DFT results

NbO₇Sn₂Ta in Cm by SOGGA11 (remark: doubtful: it includes the strain energy of another functional's geometry) -> formation energy -1.79 eV/atom
AlMgO₄Sc in R3m by rVV10 (remark: doubtful: it includes the strain energy of another functional's geometry) -> formation energy -3.33 eV/atom
Al5PSb4 in R3m by PET-OMat-S (machine-learned potential) -> formation energy -0.19 eV/atom
MgGa2Te3Se in P1 by r²SCAN -> formation energy -0.67 eV/atom
Mg4Au4AlGa3 in P-43m by SCAN (remark: doubtful: it includes the strain energy of another functional's geometry) -> formation energy -0.61 eV/atom
CrGe₄ in Im3̄m by GAM -> formation energy 0.35 eV/atom
AgAuAl2S4 in I-4 by N12 -> formation energy -0.57 eV/atom
GeRu in R3̄m by HSE (remark: doubtful: it includes the strain energy of another functional's geometry) -> formation energy 0.16 eV/atom
Y2SbSe in R-3m by WC -> formation energy -1.55 eV/atom
F₆HSiTl in P1 by r²SCAN (remark: doubtful: it includes the strain energy of another functional's geometry) -> formation energy -2.71 eV/atom
Mn₂Ni₃RuSc₂ in Fmmm by SevenNet-l3i5 (machine-learned potential) -> formation energy -0.32 eV/atom
HfO₆PbSc₂ in R3 by r2SCAN+rVV10 -> formation energy -3.29 eV/atom
IrNbTa₂ in Fm3̄m by r2SCAN+SOC -> formation energy -0.46 eV/atom
AsFeS₄ in C2/m by rVV10 (remark: not the ground state) -> formation energy -0.31 eV/atom
AuPdSi₂Sr in I4̄m2 by r²SCAN -> formation energy -0.64 eV/atom
RuTiZr in I4mm by HSE (remark: doubtful: it includes the strain energy of another functional's geometry) -> formation energy -0.54 eV/atom